DFT results

formula & symmetry & system & method & remark & theoretical bandgap [eV] \\
\hline
BiLi$_{2}$RbCl$_{6}$(11-20) slab & #148 & t$_{film}$ = 13.1 Å & EV93 & doubtful: the cells may differ in a second way, such as a distortion that only some of them made, so their differences needn't come from the stated change & 3.42 \\
Co$_{2}$ZrHf$_{3}$(110) slab & #26 & t$_{film}$ = 11.4 Å & HISS & - & 0.00 \\